Computed values

Crystal & Space group & Case & Functional & Remark & Result \\
\hline
dihafnium silicide & I4/mcm & Si–vacancy pair on the Hf sublattice & DFT (PBEsol) & not checked against measurements & binding energy Eb for Hf vacancy and Si on Hf's site (energy cost of separating the pair) 0.70 eV \\
O(2×1)/Mo(110) with threefold-hollow adsorption at θ_O = 0.5 & - & C atom (in C6H18N3Ti; bonded to 3 H and N; one of 6 alike) of the adsorbed product of the step Ti(NMe2)4 → Ti(NMe2)3* + NMe2*, coverage 0.89 per nm² & r²SCAN ΔSCF on r²SCAN+rVV10 geometries & not checked against measurements; the product may have lower forms & C 1s core-electron binding energy shift (ΔCEBE) referenced to C attached to 3 H and one N in gaseous Ti(N(CH3)2)4 after addition of the work function of the surface without adsorbates -0.40 eV; initial-state part of the C 1s shift (relative to C bonded to 3 H and N in gaseous Ti(NMe2)4, after adding the adsorbate-free surface's work function) 1.27 eV; final-state (screening) part of the C 1s shift (relative to C bonded to 3 H and N in gaseous Ti(NMe2)4, after adding the adsorbate-free surface's work function) -1.67 eV \\
α-alumina & R-3c & pair made of nitrogen at the oxygen position and carbon at the oxygen position (NO–CO), charge 0, spin 1/2, about C1 symmetry, nucleus: O with 3 Al at 1.79 to 1.86 Å, 2.56 Å from the atom with the most spin & hybrid DFT (HSE06) & - & ¹⁷O HFC principal value Aii (lowest in magnitude) -7.38 MHz; intermediate-magnitude principal value of the ¹⁷O hyperfine tensor -7.64 MHz; ¹⁷O A-tensor eigenvalue of largest magnitude -28.0 MHz; core-polarization contribution to the ¹⁷O isotropic hyperfine coupling constant 5.15 MHz \\
gas-phase reaction Rh(acac) + H2O → RhH(acac)(OH) & - & acac: acetylacetonate & PW6B95-D3(BJ)//ωB97X-D3(BJ) & the same calculation in ωB97M-V missed its lab check on activation energies; a ground state's spin is unsure & ΔH‡ (298 K, singlet path, vs. separated reactants) -3.8 kJ mol⁻¹ \\
CH3F adsorbed on the Ir (211) facet & - & - & r²SCAN+rVV10//rev-vdW-DF2 & the same calculation in rev-vdW-DF2 missed its lab check on binding energies & harmonic-oscillator adsorption free energy at 10 Pa, 200 °C 0.54 eV; harmonic-oscillator adsorption free energy at 10 Pa, 300 °C 0.73 eV; harmonic-oscillator adsorption free energy at 10 Pa, 400 °C 0.93 eV \\
free pair of neutral chlorine and rhodium atoms & - & lowest electronic state found, classical scattering by the repulsive part of the potential, by centre-of-mass energy & scalar-relativistic MP2 & not checked against measurements & diffusion cross-section Q⁽¹⁾ at E = 100 eV 3.68 Å²; diffusion cross-section Q⁽¹⁾ at E = 300 eV 2.34 Å²; diffusion cross-section Q⁽¹⁾ at E = 1000 eV 1.25 Å²; diffusion cross-section Q⁽¹⁾ at E = 3000 eV 0.609 Å² \\
4H-SiC(000-1) with bilayer steps and an adsorbed H layer & - & reaction Al(CH3)3(g) + H* → Al(CH3)2* + CH4(g) (exchange with a surface group; the two bonds swap partners) at a surface Si atom at a step's edge, 2.62 nm² cell & HSE06-D3(BJ)//r²SCAN+rVV10 & not checked against measurements & barrier height referenced to the adsorbed state 1.83 eV; saddle-point energy relative to the separated reactants 0.95 eV; reverse reaction barrier relative to the adsorbed product state 1.47 eV; ΔE‡_overall, largest rise from any state to a subsequent one, desorption step included 1.83 eV \\
θ-copper dialuminide & - & nickel at the copper position (NiCu) & DFT (PBEsol) & not checked against measurements & P_min, lowest principal value of the elastic dipole tensor Pij (P > 0 for expansion) -2.2 eV; P2, elastic dipole tensor eigenvalue with P1 ≤ P2 ≤ P3 (positive for expansion) -1.8 eV; P1 (elastic dipole principal values ordered P1 ≥ P2 ≥ P3, positive for dilatation of the crystal) -1.8 eV \\
wurtzite Al0.67Sc0.33N with Ti on 8.33% of the cation sites and C on 8.33% of the anion sites & - & stress-free, one quasi-random Al28Sc16Ti4C4N44 cell, single domain & DFT (LDA) & the same calculation in r2SCAN+rVV10 missed its lab check & 33 component of the piezoelectric strain tensor d 54.6 pm/V; 31 component of the piezoelectric strain tensor d -18.4 pm/V; 15 component of the piezoelectric strain tensor d -1.7 pm/V; effective piezoelectric coefficient d33,f of a clamped film along c 21.28 pm/V \\
bare Rh(111) & - & surface Rh atom (bonded to 9 Rh, and to F of the adsorbate; level with the adsorbate-free surface's top heavy atom; one of 6 alike) beside reacted XeF2 (split into Xe (on Rh) and 2 × F (on Rh)), coverage 1.01 per nm² & r²SCAN on r²SCAN+rVV10 geometries & other products may be lower & ground-state partial charge on Rh from Bader analysis 0.12 e; Q_Bader of Rh (final state, incl. core-hole charge) -0.01 e; initial-state ΔBE(Rh 3d5/2) range across like atoms (max − min) 0.09 eV \\
insertion reaction SiH(CH3)3 + SiHCl → CH3Si(CH3)2SiH2Cl in the gas phase & - & - & PW6B95-D3(BJ)//ωB97X-D3(BJ) & - & reaction enthalpy ΔHr (298 K) -187.6 kJ mol⁻¹ \\
Ge DB (Si3≡Ge•) near the relaxed-Si0.75Ge0.25(001)/SiO2 interface & - & 0.5 Å into the Si0.75Ge0.25 from interface 2, total charge +1, reaction: Ge-H + H in a bond of the channel → bare Ge + H2 & DFT (r2SCAN) & one path at one site in one model; the same calculation in HSE06 missed its lab check & transition state (TS) energy with the zero set at the non-interacting neutral dangling bond, gas-phase H2 and Si0.75Ge0.25 valence-band-edge hole 1.22 eV; final-state energy relative to the isolated neutral dangling bond, gas-phase H2 and a hole at the Si0.75Ge0.25 VBM 0.38 eV \\